{"compound": "wurtzite AlN", "space_group": "P63mc", "method": "revPBE", "calculated smallest direct gap [eV]": 4.151, "measured": "band gap = 6.28 eV (hexagonal, 0 K)"}
{"compound": "B2AsSb", "space_group": "P-4m2", "system": "+3% biaxial strain in the (100) plane, other dimensions held", "method": "HSE06@PBE", "calculated band-gap energy [eV]": 1.23}
{"compound": "YNi2P2", "space_group": "I4/mmm", "method": "r2SCAN", "average volume per atom [A^3/atom]": 13.9}
{"compound": "hexagonal TiB2", "system": "at 2.5 GPa", "method": "PBEsol", "unit cell dimension a [Å]": 3.011, "c lattice constant [Å]": 3.174, "crystallographic density D_x [g cm⁻³]": 4.632, "mean NN distance [Å]": 1.943, "minimum distance from Ti to its nearest neighbors [Å]": 2.354, "d_max from Ti to its first coordination shell [Å]": 2.354, "measured": "TiB2 (AlB2 type, P6/mmm) at ambient pressure: density = 4.52 g/cm³ (X-ray density); TiB2 (hexagonal, P6/mmm) at ambient pressure: a = 3.032, c = 3.231 Å"}
{"compound": "rocksalt BaS", "system": "+1.5% biaxial strain in the (111) plane", "method": "PBEsol", "conduction-band effective mass [m₀]": 0.43}
{"compound": "TiMo2", "space_group": "I4/mmm", "method": "r2SCAN", "DOS near E_F (about ±0.2 eV) [states/eV per atom]": 0.759, "mean Fermi velocity ⟨v_F⟩ [10⁵ m/s]": 4.860, "G_Hill [GPa]": 89.76, "isotropic Young's modulus in the Voigt–Reuss–Hill (VRH) scheme [GPa]": 234.6, "C11 [GPa]": 405.6, "C12 [GPa]": 97.73}
{"compound": "Au5Sn", "space_group": "R32", "system": "+2.4% uniaxial strain along [0001]", "method": "PBEsol", "ρλ along the c-axis [10⁻¹⁶ Ω m²]": 22.36, "axial stress under uniaxial loading (tensile positive) [GPa]": 2.835}
{"compound": "HfSc3N4", "space_group": "Pm-3m", "method": "PBEsol", "crystallographic density D_x [g cm⁻³]": 6.874, "mean NN distance [Å]": 2.234, "unit cell dimension a [Å]": 4.469, "mean nearest-neighbour (NN) distance of hafnium for a coordination number of 6 [Å]": 2.234, "mean nearest-neighbour (NN) distance of scandium for a coordination number of 6 [Å]": 2.234}
{"compound": "Hf2TiC3", "space_group": "P-3m1", "method": "PBEsol", "bulk modulus K [GPa]": 251}
{"compound": "AlB2-type HfB2", "space_group": "P6/mmm", "method": "r2SCAN", "DOS near E_F (about ±0.2 eV) [states/eV per atom]": 0.088}
{"compound": "ZnSiN2", "space_group": "P3m1", "method": "PBEsol", "C13 [GPa]": 92.94, "C33 [GPa]": 405.1, "C44 [GPa]": 73.69, "Poisson's ratio ν_H in the Hill approximation": 0.282, "longitudinal wave velocity of the polycrystalline aggregate [km s⁻¹]": 8.032, "isotropic aggregate V_S [km s⁻¹]": 4.428}
{"compound": "HfSiC2", "space_group": "P3m1", "method": "r2SCAN", "direction-averaged hole mass m_h (harmonic mean) [m₀]": 1.052}
{"compound": "rock-salt TiN", "space_group": "Fm-3m", "system": "+3.6% uniaxial strain along [001]", "method": "MEAM (force field)", "ΔE vs. the undeformed cell [meV per atom]": 20.88, "axial stress under uniaxial loading (tensile positive) [GPa]": 18.55}
{"compound": "Ag", "space_group": "Fm-3m", "system": "+0.75% biaxial strain in the (001) plane", "method": "r2SCAN", "remark": "doubtful: the k-mesh, or the interpolation on it, may be too coarse", "e-ph resistivity at 300 K (I ∥ ab) [μΩ·cm]": 1.782, "c-axis electron-phonon resistivity at 300 K [μΩ·cm]": 1.773, "λ": 0.140, "electron mean free path at 300 K [nm]": 49.38, "measured": "unstrained Ag (Fm-3m): resistivity = 1.63 μΩ cm (293 K), resistivity = 1.61 μΩ cm (298 K, high purity), electron–phonon coupling constant = 0.1 (point-contact (transport-like) lambda, free-electron model, point-contact spectroscopy)"}
{"compound": "Mg3Sn2S2", "space_group": "R-3m", "method": "PBEsol", "DOS near E_F (about ±0.2 eV) [states/eV per atom]": 0.387, "C11 [GPa]": 48.85, "C12 [GPa]": 25.29, "C13 [GPa]": 32.94, "C33 [GPa]": 100.6, "C44 [GPa]": 1.79}
{"compound": "AgAl3", "space_group": "Cmmm", "method": "PBE", "average volume per atom [A^3/atom]": 16.9}
{"compound": "LaAgSb2", "space_group": "P4/nmm", "method": "rev-vdW-DF2", "remark": "doubtful", "DOS near E_F (about ±0.2 eV) [states/eV per atom]": 0.309}
{"compound": "Y2AsPO8", "space_group": "I-4m2", "method": "PET-OMAD-S (machine-learned potential)", "G_Hill [GPa]": 58.67, "isotropic Young's modulus in the Voigt–Reuss–Hill (VRH) scheme [GPa]": 153.7, "maximum phonon frequency at Γ (simulation cell) [1/cm]": 998.7, "ΔE_mix vs. I41/amd YPO4 and I41/amd YAsO4 [meV per atom]": 7.974, "Poisson's ratio ν_H in the Hill approximation": 0.310, "longitudinal wave velocity of the polycrystalline aggregate [km s⁻¹]": 6.858}
{"compound": "cristobalite-type BAsO4", "system": "at 6 GPa", "method": "PBEsol", "G_Hill [GPa]": 42.71, "isotropic Young's modulus in the Voigt–Reuss–Hill (VRH) scheme [GPa]": 107.4, "C11 [GPa]": 132.3, "C12 [GPa]": 6.21, "C13 [GPa]": 73.67}
{"compound": "beta-Sn", "system": "-2.4% biaxial strain in the (001) plane, other dimensions held", "method": "PBEsol+SOC", "DOS near E_F (about ±0.2 eV) [states/eV per atom]": 0.434, "mean Fermi velocity ⟨v_F⟩ [10⁵ m/s]": 13.12}
{"compound": "CsBr", "space_group": "Pm-3m", "system": "on the lattice of CsCl", "method": "r2SCAN", "calculated band-gap energy [eV]": 5.23, "measured": "unstrained CsBr (CsCl type, Pm-3m): band gap = 7.3 eV (mostly low-temperature values)"}
{"compound": "chalcopyrite ZnGeP2", "space_group": "I-42d", "method": "revTPSS", "conduction-band effective mass [m₀]": 0.34}
{"compound": "anatase TiO2", "system": "+2% biaxial strain in the (001) plane", "method": "PBEsol", "direction-averaged hole mass m_h (harmonic mean) [m₀]": 1.382, "ΔE vs. the undeformed cell [meV per atom]": 7.920, "mean in-plane stress σ_∥ (positive = tensile) [GPa]": 5.828, "measured": "unstrained TiO2 (anatase, I41/amd): hole mass = 0.8 m_e"}
{"compound": "KTlO2", "space_group": "R-3m", "method": "PBEsol", "lowest zone-centre optic mode frequency (negative when imaginary) [1/cm]": 103.6, "lattice thermal conductivity at 300 K, averaged over x, y and z [W/(m K)]": 4.523, "κ_L (⊥ c, 300 K) [W/(m K)]": 5.348, "κ_L,c(300 K) [W/(m K)]": 2.873, "orientation-averaged phonon thermal conductivity at 300 K for isotopically pure material [W/(m K)]": 4.537}